Task: estimate the mBJ result for TlYSe2 [R-3m].
Answer: calculated excess of the least direct gap over the band gap in mBJ 0.73 eV

Task: estimate the mBJ result for Cs1 Lu1 Se5 Zn3 [R3m].
Answer: calculated excess of the least direct gap over the band gap in mBJ 0.16 eV

Task: estimate the mBJ result for Au1 Ga1 Ti1 [F-43m].
Answer: calculated excess of the least direct gap over the band gap in mBJ 0.20 eV

Q: What does mBJ give for Au1 Cs3 Sn4 [Pmmn]?
A: The calculated excess of the least direct gap over the band gap in mBJ is 0.25 eV.

Task: estimate the mBJ result for full-Heusler Fe2TiGe [Fm-3m].
Answer: calculated excess of the least direct gap over the band gap in mBJ 0.05 eV

Q: What does mBJ give for Bi1 K1 O2 [C2/c]?
A: The calculated excess of the least direct gap over the band gap in mBJ is 0.00 eV.

Task: estimate the mBJ result for Li2BaSnS4 [I-42m].
Answer: calculated excess of the least direct gap over the band gap in mBJ 0.00 eV

Task: estimate the mBJ result for Ir1 P1 Ti1 [F-43m].
Answer: calculated excess of the least direct gap over the band gap in mBJ 0.67 eV

Q: What does mBJ give for Ar1 Cl3 Cs1 Zn1 [Cc]?
A: The calculated excess of the least direct gap over the band gap in mBJ is 0.00 eV.

Task: estimate the mBJ result for I6 Sn1 Sr2 [P-3m1].
Answer: calculated excess of the least direct gap over the band gap in mBJ 0.14 eV

Q: What does mBJ give for Li2 O7 Sn3 [C2/m]?
A: The calculated excess of the least direct gap over the band gap in mBJ is 0.03 eV.

Q: What does mBJ give for KTlTe2 [I4/mcm]?
A: The calculated excess of the least direct gap over the band gap in mBJ is 0.29 eV.

Task: estimate the mBJ result for Na2FeF4 [Cmmm].
Answer: calculated excess of the least direct gap over the band gap in mBJ 0.11 eV

Task: estimate the mBJ result for half-Heusler TaIrSn.
Answer: calculated excess of the least direct gap over the band gap in mBJ 0.59 eV

Q: What does mBJ give for orthorhombic ZnSnN2 [Pna21]?
A: The calculated excess of the least direct gap over the band gap in mBJ is 0.00 eV.

Q: What does mBJ give for I6 Se1 Ta2 [P-1]?
A: The calculated excess of the least direct gap over the band gap in mBJ is 0.15 eV.

Q: What does mBJ give for Pt1 S2 [Fd-3m]?
A: The calculated excess of the least direct gap over the band gap in mBJ is 0.07 eV.

Task: estimate the mBJ result for Ba1 Bi2 Mg2 [P-3m1].
Answer: calculated excess of the least direct gap over the band gap in mBJ 0.03 eV

Task: estimate the mBJ result for Lu1 Te2 Tl1 [P63/mmc].
Answer: calculated excess of the least direct gap over the band gap in mBJ 1.21 eV

Q: What does mBJ give for Ce1 O4 Th1 [P4/nmm]?
A: The calculated excess of the least direct gap over the band gap in mBJ is 0.02 eV.

Q: What does mBJ give for K2 Ni1 P2 [Cmcm]?
A: The calculated excess of the least direct gap over the band gap in mBJ is 0.06 eV.

Task: estimate the mBJ result for K1 Lu1 O8 W2 [C2/c].
Answer: calculated excess of the least direct gap over the band gap in mBJ 0.03 eV

Task: estimate the mBJ result for C2 Na2 [C2/m].
Answer: calculated excess of the least direct gap over the band gap in mBJ 0.00 eV

Q: What does mBJ give for Ga1 Mg1 Sc1 [F-43m]?
A: The calculated excess of the least direct gap over the band gap in mBJ is 0.05 eV.

Task: estimate the mBJ result for In2 Mg1 Sb4 Sn1 [I-4].
Answer: calculated excess of the least direct gap over the band gap in mBJ 0.00 eV

Q: What does mBJ give for Hf3 S4 Se2 [C2/m]?
A: The calculated excess of the least direct gap over the band gap in mBJ is 0.49 eV.

Q: What does mBJ give for pyrargyrite Ag3SbS3 [R3c]?
A: The calculated excess of the least direct gap over the band gap in mBJ is 0.56 eV.

Q: What does mBJ give for Ba2 Ca1 O6 U1 [Fm-3m]?
A: The calculated excess of the least direct gap over the band gap in mBJ is 0.00 eV.

Task: estimate the mBJ result for Au1 Br1 S1 [P21/c].
Answer: calculated excess of the least direct gap over the band gap in mBJ 0.02 eV

Q: What does mBJ give for SrAl2Se4 [Cccm]?
A: The calculated excess of the least direct gap over the band gap in mBJ is 0.09 eV.

Q: What does mBJ give for At2 Hg3 Te2 [I213]?
A: The calculated excess of the least direct gap over the band gap in mBJ is 0.05 eV.

Task: estimate the mBJ result for K1 Sc1 Se2 [R-3m].
Answer: calculated excess of the least direct gap over the band gap in mBJ 0.47 eV